When one impact of a neutral 14.3 eV Xe atom on bare (111) face of Pt (projectile launched 45° from the normal, aimed to miss one top-layer platinum atom by 1.69 Å and another by 0.41 Å, 0 K substrate, depths taken from the highest host atom, negative above it) is calculated with r2SCAN molecular dynamics (remark: one trajectory, not a mean), the E_kin,proj(t = 77.5 fs) is 9.85 eV, the E_kin,proj(t = 91.4 fs) is 9.42 eV, the E_kin,proj(t = 128.8 fs) is 7.97 eV, the E_kin,proj(t = 165.8 fs) is 8.63 eV, the E_kin,proj(t = 202.2 fs) is 8.67 eV and the E_kin,proj(t = 238.6 fs) is 8.62 eV.